First-principles data

We ran MACE-MPA-0 (machine-learned potential) on Cd3HgS3Te [P3m1, No. 156] and found that its formation energy from the elements is -0.45 eV/atom.
When Sn4Ru6Pd [P3m1, No. 156] (P = 6 GPa) is calculated with vdW-DF2, the electronic density of states near the Fermi level (within about 0.4 eV) is 1.051 states/eV per atom, the DOS spin polarization near EF is -11.23 % and the maximum spin magnetic moment on a single atom is 1.040 μB.